SiGe (F-43m) with O on 6.25% of the Ge sites (1.5×10²¹ cm⁻³), ordered alloy, periodic array of neutral dopants, at the undoped r2SCAN lattice, site symmetry mm2 by r²SCAN (remark: not checked against measurements; the host is distorted throughout the cell) -> average first-shell distance around oxygen 2.389 Å, shortest nearest-neighbour bond length at the oxygen atom 1.684 Å, longest bond length around O 3.094 Å, magnitude of the O off-centring from the lattice site 1.18 Å, average first-nearest-neighbor (1NN) distance at the host site prior to substitution 2.402 Å, mean normal strain (ε_xx + ε_yy + ε_zz)/3 on freeing the cell -0.803 %